Computed values

- cubic CaI8Na6 [#225]: r²SCAN+rVV10 computed direct gap E_g,dir with spin-orbit coupling included 4.22 eV
- orthorhombic NbTi3 [#59]: DFT (r2SCAN) unscreened Drude plasma energy 3.97 eV, smallest eigenvalue of the unscreened plasma frequency tensor 3.81 eV, position of the lowest plasmon resonance 9.79 eV, solar energy absorption of an opaque layer 39 %, visible light transmission (VLT) through a 10 nm film 17 %, spectral width of the indefinite-permittivity range 0.00 eV
- orthorhombic CaLiSi2 [#62]: DFT (r2SCAN) first-neighbor distance r(Si–Si) 2.35 Å, shortest Li–Si bond length 2.65 Å, shortest Ca–Si bond length 3.08 Å
- trigonal CoF9K3Zn2 [#164]: r²SCAN+U hole effective mass in the ab plane 42 m₀